| Compound | Space group | System | Method | Remark | Result |
|---|---|---|---|---|---|
| 4H-SiC | - | O-Sc pair (O_{C}–Sc_{Si}), lowest-energy configuration for each charge state | DD-r2SCAN | not checked against measurements | relaxation volume for q = +1, E_F at the VBM 6.1 Å³; trace of the relaxation volume tensor for q = +1, E_F at the CBM 6.6 Å³; rate of change of the formation energy with equibiaxial tensile strain in (001), charge +1, Fermi level at the top of the valence band -265 meV/%; minimum ∂E_form/∂ε over orientations, uniaxial tension along [100] with lateral relaxation, charge state +1, Fermi level at E_v -125 meV/%; max. dE_f/dε over orientations (uniaxial stress ∥ [100], tensile ε > 0, q = +1, E_F = E_VBM) -67 meV/% |
| MgO | Fm-3m | interstitial Sn, in the lowest form on its migration path | r²SCAN | not checked against measurements | relaxation volume for q = +4, E_F at the VBM 37.4 Å³; trace of the relaxation volume tensor for q = +4, E_F at the CBM 76.6 Å³ |
| α-Al2O3 | R-3c | Y on Al's site next to a vacancy of O, in its lowest form at each charge | r²SCAN | not checked against measurements | relaxation volume for q = +2, E_F at the VBM 12.5 Å³; trace of the relaxation volume tensor for q = +2, E_F at the CBM 28.4 Å³; rate of change of the formation energy with equibiaxial tensile strain in (001), charge +2, Fermi level at the top of the valence band -63 meV/%; minimum ∂E_form/∂ε over orientations, uniaxial tension along [100] with lateral relaxation, charge state +2, Fermi level at E_v -43 meV/%; max. dE_f/dε over orientations (uniaxial stress ∥ [100], tensile ε > 0, q = +2, E_F = E_VBM) 0 meV/% |
| C-type Y2O3 | - | Fe substituting for Y, lowest-energy configuration for each charge state | HSE | not checked against measurements | relaxation volume for q = -1, E_F at the VBM -4.4 Å³; trace of the relaxation volume tensor for q = -1, E_F at the CBM -9.0 Å³ |
| β-Si3N4 | - | Ge-P pair (Ge_{Si}–P_{Si}), lowest-energy configuration for each charge state | DD-r2SCAN | not checked against measurements | relaxation volume for q = -1, E_F at the VBM 5.7 Å³; trace of the relaxation volume tensor for q = -1, E_F at the CBM 3.5 Å³; rate of change of the formation energy with equibiaxial tensile strain in (001), charge -1, Fermi level at the top of the valence band -270 meV/%; minimum ∂E_form/∂ε over orientations, uniaxial tension along [100] with lateral relaxation, charge state -1, Fermi level at E_v -106 meV/%; max. dE_f/dε over orientations (uniaxial stress ∥ [100], tensile ε > 0, q = -1, E_F = E_VBM) -27 meV/% |
| GaN | - | Mg-Mn pair (Mg_{Ga}–Mn_{Ga}), lowest-energy configuration for each charge state | DD-r2SCAN | not checked against measurements | relaxation volume in charge state 0 2.4 Å³; dE_f/dε for biaxial strain in the (001) plane, tension positive, q = 0 -101 meV/%; dE_f/dε for uniaxial stress ∥ [100] (ε > 0 in tension, q = 0, min. over orientations) -73 meV/%; dE_f/dε for uniaxial stress ∥ [100] (ε > 0 in tension, q = 0, max. over orientations) -14 meV/% |
| monoclinic HfO2 | - | Ca-S pair (Ca_{Hf}–S_{O}), lowest-energy configuration for each charge state | DD-r2SCAN | not checked against measurements | relaxation volume for q = +2, E_F at the VBM 15.7 Å³; trace of the relaxation volume tensor for q = +2, E_F at the CBM 18.2 Å³; rate of change of the formation energy with equibiaxial tensile strain in (001), charge +2, Fermi level at the top of the valence band -354 meV/%; strain sensitivity of the charged-state formation energy at the VBM, q = +2, uniaxial tensile stress along [100], signed per unit tensile strain -118 meV/% |
| alpha-quartz SiO2 | P3221 | C on Si's site next to Zr on Si's site, in its lowest form at each charge | r²SCAN | not checked against measurements | relaxation volume in charge state 0 -2.0 Å³; dE_f/dε for biaxial strain in the (001) plane, tension positive, q = 0 1 meV/%; dE_f/dε for uniaxial stress ∥ [100] (ε > 0 in tension, q = 0, min. over orientations) -45 meV/%; dE_f/dε for uniaxial stress ∥ [100] (ε > 0 in tension, q = 0, max. over orientations) 79 meV/% |
| zinc-blende ZnS | F-43m | vanadium (V, which isn't a vacancy) on Zn's site, in its lowest form at each charge | DD-r2SCAN | not checked against measurements | relaxation volume in charge state 0 5.7 Å³; dE_f/dε for biaxial strain in the (001) plane, tension positive, q = 0 -23 meV/%; dE_f/dε for uniaxial stress ∥ [110] (ε > 0 in tension, q = 0, min. over orientations) -20 meV/%; dE_f/dε for uniaxial stress ∥ [110] (ε > 0 in tension, q = 0, max. over orientations) -3 meV/% |
| argutite (GeO2) | - | Os substituting for Ge, lowest-energy configuration for each charge state | r²SCAN | not checked against measurements | relaxation volume for q = +2, E_F at the VBM 5.1 Å³; trace of the relaxation volume tensor for q = +2, E_F at the CBM 21.6 Å³; rate of change of the formation energy with equibiaxial tensile strain in (001), charge +2, Fermi level at the top of the valence band -26 meV/%; strain sensitivity of the charged-state formation energy at the VBM, q = +2, uniaxial tensile stress along [100], signed per unit tensile strain -7 meV/% |
| hexagonal La2O3 | - | Zr-vacancy pair (Zr_{La}–V_{La}), lowest-energy configuration for each charge state | HSE | not checked against measurements | relaxation volume for q = -2, E_F at the VBM 3.8 Å³; trace of the relaxation volume tensor for q = -2, E_F at the CBM 2.1 Å³; rate of change of the formation energy with equibiaxial tensile strain in (001), charge -2, Fermi level at the top of the valence band -58 meV/%; minimum ∂E_form/∂ε over orientations, uniaxial tension along [100] with lateral relaxation, charge state -2, Fermi level at E_v -17 meV/%; max. dE_f/dε over orientations (uniaxial stress ∥ [100], tensile ε > 0, q = -2, E_F = E_VBM) -1 meV/% |
| HfZrO4 | Pc, #7 | Al-La pair (Al_{Hf}–La_{Hf}), ordered alloy, lowest-energy configuration for each charge state | r²SCAN | not checked against measurements | relaxation volume for q = -2, E_F at the VBM 10.2 Å³; trace of the relaxation volume tensor for q = -2, E_F at the CBM 6.0 Å³; rate of change of the formation energy with equibiaxial tensile strain in (001), charge -2, Fermi level at the top of the valence band -154 meV/%; strain sensitivity of the charged-state formation energy at the VBM, q = -2, uniaxial tensile stress along [100], signed per unit tensile strain -4 meV/% |
| Si | - | Bi-Zn pair (Bi_{Si}–Zn_{Si}), lowest-energy configuration for each charge state | DD-r2SCAN | - | relaxation volume for q = -1, E_F at the VBM 16.0 Å³; trace of the relaxation volume tensor for q = -1, E_F at the CBM 18.7 Å³; rate of change of the formation energy with equibiaxial tensile strain in (001), charge -1, Fermi level at the top of the valence band -125 meV/%; minimum ∂E_form/∂ε over orientations, uniaxial tension along [110] with lateral relaxation, charge state -1, Fermi level at E_v -63 meV/%; max. dE_f/dε over orientations (uniaxial stress ∥ [110], tensile ε > 0, q = -1, E_F = E_VBM) -54 meV/% |
| β-Ga2O3 | - | Ca-Li pair (Ca_{Ga}–Li_{i}), lowest-energy configuration for each charge state | DD-r2SCAN | not checked against measurements | relaxation volume for q = +1, E_F at the VBM 19.2 Å³; trace of the relaxation volume tensor for q = +1, E_F at the CBM 26.4 Å³ |
| cubic BN | - | C-S pair (C_{N}–S_{N}), lowest-energy configuration for each charge state | DD-r2SCAN | not checked against measurements | relaxation volume in charge state 0 10.9 Å³; lowest (most negative or least positive) strain derivative of the formation energy among defect orientations, (001) biaxial tension, q = 0 -440 meV/%; (dE_f/dε_∥)_max over orientations, (001) biaxial strain, tension positive, q = 0 -438 meV/%; dE_f/dε for uniaxial stress ∥ [110] (ε > 0 in tension, q = 0, min. over orientations) -226 meV/%; dE_f/dε for uniaxial stress ∥ [110] (ε > 0 in tension, q = 0, max. over orientations) -216 meV/% |